Calculated properties

With r2SCAN meta-GGA, we obtain for Mg2Zn2Se3Te in Cm a mean distance from the Zn site to its 6 nearest neighbours of 2.840 Å.
With MACE-MPA-0+D3(BJ) (machine-learned potential), we obtain for CdZnI3Br in P1 a shear modulus (Hill average) of 3.45 GPa, a Young's modulus (Hill average) of 9.00 GPa and a Poisson's ratio (Hill average) of 0.304.